DFT results

[ωB97X-D3(BJ)] metathesis reaction ReCl5 + SiH2I2 → ReCl4I + SiH2ClI in the gas phase: length of the newly formed Re–I bond in the first product = 2.51 angstrom, Re-I Mayer BO (bond formed, product 1) = 1.30, Hirshfeld atomic charge of rhenium in product 1 = 0.39 e, Si-Cl distance (new bond, second product) = 2.04 angstrom, Si-Cl Mayer BO (bond formed, product 2) = 1.18, Hirshfeld charge on Si in the second product = 0.30 e